First-principles data

DFT-PBEsol run on monoclinic AlCdCuS3 in Cm, monoclinic, +1% biaxial strain in the (001) plane finished: E_strain = 1.205 meV per atom, average in-plane stress (tensile positive) = 0.960 GPa
optB88-vdW run on trigonal Hf2S2Se4Sn in P3m1, trigonal, +3% biaxial strain in the (0001) plane finished: E_strain = 18.71 meV per atom, average in-plane stress (tensile positive) = 3.833 GPa
DFT-PBEsol run on tetragonal MgPd3Sc2 in P4/mmm, tetragonal, +1.2% uniaxial strain along [110] finished: E_strain = 1.027 meV per atom, applied uniaxial stress (σ > 0 for tension) = 1.570 GPa
BEEF-vdW run on rhombohedral ordered Mg0.25Zn0.75S0.5Se0.5 in R3m, rhombohedral, +0.5% uniaxial strain along [0001] finished: E_strain = 0.130 meV per atom, applied uniaxial stress (σ > 0 for tension) = 0.461 GPa